According to GLLB-SC, HfZnN2 [R-3m] has a computed electronic band gap of 2.81 eV.
According to DFT (PBEsol), the (10-11) PdPt2Ca4 surface [R-3m] (slab thickness = 8.3 Å) has a computed electronic band gap of 0.00 eV.
At the PBEsol+SOC level, a film, in (111) orientation, of Mn3Sb (approximately 9 Å thick, with Rh on the outermost Mn sites) shows a computed electronic band gap of 0.00 eV.
At the HSE06 hybrid DFT level, the (100) Ni2CoMn surface [I4/mmm] (slab thickness = 6.9 Å) shows a computed electronic band gap of 0.00 eV.
According to HSE06 hybrid DFT, the (110) Sr6GeN2 surface [C2/m] (slab thickness = 9.5 Å) has a computed electronic band gap of 0.00 eV.
According to r2SCAN meta-GGA, BiInNi3 [P-6m2] has a computed electronic band gap of 0.00 eV.
At the r2SCAN meta-GGA level, MnTi3Zr2Sc2P4 [Cmm2] shows a computed electronic band gap of 0.00 eV.
At the HSE06 hybrid DFT level, the (110) surface of BiAsSe [Pnma] (7.0 Å film) shows a computed electronic band gap of 0.73 eV.
At the HSE06 hybrid DFT level, the (11-20) Cu4Ag2Ni surface [R3m] (slab thickness = 6.6 Å) shows a computed electronic band gap of 0.00 eV.
According to DFT-LDA, the (100) NiNb2 surface [I4/mcm] (slab thickness = 9.2 Å) has a computed electronic band gap of 0.00 eV.
At the DFT (PBEsol) level, ordered KNa0.5Li1.5NiO2 [C222] shows a computed electronic band gap of 0.00 eV.
At the evGW0@PBEsol level, Cr2In3ScO12 [Amm2] shows a computed electronic band gap of 4.12 eV.
At the HSE06 hybrid DFT level, the (001) AuPd2Zr2 surface [Cmcm] (slab thickness = 9.7 Å) shows a computed electronic band gap of 0.00 eV.
At the HISS level, the (100) PdRb2N2O4Cl2 surface [Cmce] (slab thickness = 7.6 Å) shows a computed electronic band gap of 4.39 eV.
At the HSE06 hybrid DFT level, the (110) surface of CoPt4 [I4/m] (4.3 Å film) shows a computed electronic band gap of 0.00 eV.
According to r2SCAN+rVV10, the (110) ordered FrBr0.4I0.6 surface [C2/m] (slab thickness = 20.3 Å) has a computed electronic band gap of 3.71 eV.